DFT-HSE06 gives Rh₂Pd₂SbAs (P4mm) (+2% uniaxial strain parallel to [110]) a computed E_gap of 0.0 eV. HISS gives Fe₄CoSe₈ (C2/m) a computed E_gap of 0.0 eV. DFT (LDA) predicts that GeAsSe (Pnna) has a computed E_gap of 1.3 eV. HISS+SOC predicts that KrF₃ (P2₁/c) has a computed E_gap of 5.1 eV. In experiments on CrB2 (P6/mmm), the band gap is 0 eV (a metal, no gap). DFT (LDA) predicts that CrB2 (Cmmm) (spins parallel) has a computed E_gap of 0.0 eV. DFT-r2SCAN predicts that Mn₂RuSn (F-43m) (uudd state) has a computed E_gap of 0.0 eV. HSE03 predicts that CaPdAuGa₂ (I-4m2) (at 2.5 gigapascals) has a computed E_gap of 0.0 eV. GW (G0W0 from PBEsol) gives GaAl₃BP₅ (R3m) (-1% equibiaxial strain in (10-10)) a computed E_gap of 1.7 eV. DFT-r2SCAN gives TaPtSe4 (P-3m1) a computed E_gap of 0.0 eV. SCAN+rVV10 gives lanthanum yttrium oxide (R-3) (at 9 gigapascals) a computed E_gap of 4.5 eV. rSCAN gives WAlO₄ (Immm) a computed E_gap of 0.0 eV. DFT-PBEsol predicts that In₂Cu₃SnSb₃ (Cm) (uniaxial strain ∥ [010]: +3%, transverse dimensions constant) has a computed E_gap of 0.0 eV. Experiment gives unstrained ZnSe (zincblende, F-43m) a band gap of 2.7 eV (298 K). HLE17 predicts that zinc selenide (P4₂/mnm) (+1.5% equibiaxial strain in (100)) has a computed E_gap of 2.2 eV. DFT-PBEsol gives Al₅CoPd₃Pt (Pmm2) a computed E_gap of 0.0 eV. SCAN gives Mg₂BeCd₂HgSe₆ (Pm) a computed E_gap of 1.5 eV. optB86b-vdW predicts that U₂Co₃Al (P6₃/mmc) has a computed E_gap of 0.0 eV. DFT-r2SCAN predicts that Pd₈Ni₃Pt (P1) (-1.6% uniaxial strain parallel to [100]) has a computed E_gap of 0.0 eV. Measurements on ZrSiO4 (phase not stated) at ambient pressure find a band gap of 6.5 eV (approximate). DD-r²SCANH predicts that reidite (zirconium silicate) (I4₁/a) (at 4 gigapascals) has a computed E_gap of 7.0 eV. DFT-r2SCAN predicts that AgCd₂AlSe₄ (P1) (P1 atomic arrangement with 54% mixed pairs) has a computed E_gap of 0.4 eV. As measured, unstrained Al0.25Ga0.25In0.5P (alloy, F-43m) has a band gap of 2.25 eV (disordered alloy, at direct-indirect crossover composition). LAK gives In2GaAlP4 (R3m) (+1.6% biaxial strain in the (0001) plane, other dimensions held) a computed E_gap of 1.5 eV. When SiC (6H, P63mc) is measured, the band gap is 2.9 eV. r²SCAN50 gives silicon carbide (P3m1) a computed E_gap of 5.2 eV. DFT-HSE06 predicts that Ti₂Co₂Pd₂GaAl (P-4m2) has a computed E_gap of 0.0 eV. When W (Im-3m) is measured, the band gap is 0 eV (a metal, no gap). DFT (LDA) gives hcp tungsten a computed E_gap of 0.0 eV. HSE03 predicts that Pb₂AuO₂I (R-3m) has a computed E_gap of 2.4 eV. As measured, Cd0.75Hg0.25Te (alloy, F-43m) has an optical gap of 1.03 eV (film, electrodeposited, annealed at 300 C, optical absorption). WC predicts that Cd3HgTe4 (Amm2) (remark: doubtful: the gap is so narrow that the bands may be crossed or inverted) has a computed E_gap of 0.1 eV. DFT (LDA) gives Ca2Li5Al2 (P4/mmm) a computed E_gap of 0.0 eV. DFT-HSE06 predicts that Mg2Zn2SSe3 (P-421m) has a computed E_gap of 3.1 eV. DFT-HSE06 predicts that Hf₂VIn (P4/mmm) (+1% equibiaxial strain in (001)) has a computed E_gap of 0.0 eV. DFT-HSE06 gives Cd₃SnTe₄ (Pm-3m) (+2.25% [110]/[001] shear strain) a computed E_gap of 0.0 eV. r²SCANh+SOC predicts that Nb₄Ir₄Ga₂BiSb (I-4) has a computed E_gap of 1.1 eV. HSE06+D3(BJ) predicts that C8O4S2 (Pca21) has a computed E_gap of 2.3 eV. DFT-HSE06 gives Cs3RbK2As2 (P3m1) a computed E_gap of 0.6 eV.